Simulation summary

Cu₂PtPd₅ in Pbam by r2SCAN meta-GGA => electrons per atom (filled shells, Pd 4d) 9.3, band centre from the Fermi level (filled shells, Pd 4d) -2.74 eV, electrons per atom (filled shells, Pt 5d) 9.0, band centre from the Fermi level (filled shells, Pt 5d) -3.08 eV, electrons per atom (filled shells, Cu 3d) 9.8, band centre from the Fermi level (filled shells, Cu 3d) -2.10 eV
MnBF₅ in C2/c by r2SCAN+U => electron mass (at 29° from c) 0.65 m_e, electron mass (at 29° from the normal to the bc plane) 0.65 m_e, electron mass (along b) 0.69 m_e
RuTiZr in P4/nmm, 99Ru Mössbauer spectrum by r2SCAN meta-GGA => isomer shift against Ru metal (Ru) 0.01 mm/s, quadrupole coupling (Ru) 0.02 mm/s, field gradient Vzz (Ru) 0.23 ×10²¹ V/m², field gradient's asymmetry (Ru) 0.00
GaPtLi₂ in F4̄3m by r2SCAN meta-GGA => formation energy -0.7 eV/atom
Cs2HgH2Br6 in C2/m by r2SCAN+rVV10 => mean Bader charge (Cs) 0.87 e, mean Bader charge (Hg) 0.73 e, mean Bader charge (H) 0.21 e, mean Bader charge (Br) -0.48 e
Y4CTe2S in P2/m by HSE06 hybrid DFT => calculated band gap with spin-orbit coupling 0.00 eV
C₆H₄BrClO in P2₁/c by r2SCAN+rVV10 => electron mass (along b) 3.0 m_e, electron mass (along [101]) 4.1 m_e, electron mass (at 17° from [10−1]) 6.5 m_e
V₂HfNa₃S₆ in C2/m by r2SCAN meta-GGA => volume 19 Å³/atom
Ba₂SbO₄ in I4/mmm by r2SCAN meta-GGA => interband ε2 (3 eV) 0.12, interband ε2 (5 eV) 2.0
Ra2EuB6O12 in R-3, 151Eu Mössbauer spectrum by r2SCAN meta-GGA => isomer shift against EuF3 (Eu) -13.5 mm/s, quadrupole coupling (Eu) -20.15 mm/s, field gradient Vzz (Eu) -16.0 ×10²¹ V/m², field gradient's asymmetry (Eu) 0.00
RhNi₃Rb₂F₁₂ in R3̄m by r2SCAN+U => field gradient Vzz (Rb) 0.42 ×10²¹ V/m², field gradient's asymmetry (Rb) 0.00, quadrupole coupling size (Rb) 1.35 MHz, highest NQR line (Rb) 0.673 MHz, field gradient Vzz (Ni) 2.91 ×10²¹ V/m², field gradient's asymmetry (Ni) 0.22
C14H8I2N4 in P21/c by r2SCAN+rVV10 => electrons per atom (filled shells, I 5p) 4.7, band centre from the valence band top (filled shells, I 5p) -1.97 eV